Calculated properties

According to HSE06 hybrid DFT, a (100)-oriented surface of orthorhombic In₃Ru [Pnma] (10.9 Å thick) has a work function φ of 4.2 eV. According to DFT (PBEsol), the point defect Va_{Ba}⁰ in monoclinic Ba₂CN₂Br₂ [C2/m] (28-atom supercell, referenced to the pure elements) has a formation energy of 8.0 eV. At the HSE06 hybrid DFT level, the point defect In_{Gd} in hexagonal CuGdO₂ [P6₃/mmc] (1 out of 8) shows a computed largest eigenvalue gap in the neighborhood of the Fermi level of 3.131 eV, a computed electronic gap between occupied and empty levels of 3.131 eV, a total spin magnetic moment of the cell of 49 μB and a largest atomic spin magnetic moment of 6.928 μB. At the DFT (PBEsol) level, monoclinic Rh₃Ir₄Fe [C2/m] shows a near-Fermi-level density of states (DOS, window half-width ≈ 0.2 eV) of 1.166 states/eV per atom, a spin polarisation near the Fermi level of 5.28 %, a Voigt–Reuss–Hill shear modulus of 169.8 GPa, a VRH-averaged elastic modulus E of 432.4 GPa, a largest atomic spin magnetic moment of 2.627 μB and a polycrystalline Poisson's ratio ν (Hill average) of 0.273. At the DFT (PBEsol) level, orthorhombic Ru₄CaBa₃O₁₂ [Amm2] shows a mass density of 7.064 g cm⁻³, an avg. NN distance rNN of 2.109 Å, an a-axis lattice constant of 7.890 Å, a lattice constant b of 7.916 Å, a lattice parameter c of 7.891 Å and an average bond length from Ca to its 8 closest atoms of 2.617 Å. At the DFT-LDA level, the point defect Ti_{Ga}⁰ in tetragonal GaTi₂ [I4/mmm] (periodic cell with 27 atoms) shows a near-Fermi-level density of states (DOS, window half-width ≈ 0.4 eV) of 1.063 states/eV per atom. At the v2-sregTM level, the point defect Sn_{Sb} in cubic NiBa₂SbO₆ [Fm3̄m] (1 out of 4) shows a near-Fermi-level density of states (DOS, window half-width ≈ 0.4 eV) of 0.248 states/eV per atom. According to r2SCAN+D3(BJ)-ATM, the point defect In_{Hg} in monoclinic SnHgAg₂S₂Te₂ [C2] (1 out of 4) has a computed electronic gap between occupied and empty levels of 0.000 eV. At the DFT (PBEsol) level, a (101̄0)-oriented surface of hexagonal Al₃CuIr₂Hf₃ [P6̄2m] (12.4 Å thick) shows a work function φ of 4.2 eV. According to mBEEF, a neutral Sn-on-Si antisite (site 4 of 4) in SnSiGe2 [P1] (32-atom cell, from the pure elements) (remark: doubtful: it includes the strain energy of another functional's geometry) has a formation energy of 0.1 eV. According to DFT-LDA, monoclinic MoNbSe₄ [C2/m] (remark: doubtful: it includes the strain energy of another functional's geometry) has a ΔHf of -0.8 eV per atom. At the HISS level, the (110) surface of Rh3Cu7 [C2/m] (10.5 Å film) (remark: doubtful: it includes the strain energy of another functional's geometry) shows a surface formation energy of 1.8 J/m^2.